DFT results

formula  symmetry  functional  result
VMoRh  P4/nmm  r2SCAN  volume 14 Å³ per atom
TaIr2Cu  I4/mmm  r2SCAN  permittivity at 633 nm (ε1) 0.57; permittivity at 633 nm (ε2) 16
Ca4RhZn  C2/c  r2SCAN  bulk modulus 29 GPa
MgNbPd6  P4/mmm  r2SCAN  volume 15 Å³ per atom
RbPb2YF8  Pmmm  r2SCAN  distance to the next valence band 0.43 eV
AcFe3(BO3)4  R32  r²SCAN+U  electrons per atom (filled shells, Fe 3d) 5.6; band centre from the valence band top (filled shells, Fe 3d) -5.98 eV; electrons per atom (filled shells, Ac 6d) 1.0; band centre from the valence band top (filled shells, Ac 6d) -3.50 eV; electrons per atom (filled shells, Ac 5f) 0.4; band centre from the valence band top (filled shells, Ac 5f) -3.08 eV
ordered Nb3In0.75Ga0.25  Pmmm  r2SCAN  electrons per atom (filled shells, Nb 4d) 4.3; band centre from the Fermi level (filled shells, Nb 4d) -1.79 eV; electrons per atom (filled shells, In 5s) 1.0; band centre from the Fermi level (filled shells, In 5s) -6.51 eV; electrons per atom (filled shells, In 5p) 2.3; band centre from the Fermi level (filled shells, In 5p) -2.61 eV
CrPSe2S2  C2/m  r²SCAN+rVV10  electron mass (along b) 0.55 m_e; electron mass (along a) 0.66 m_e; electron mass (along c) 20 m_e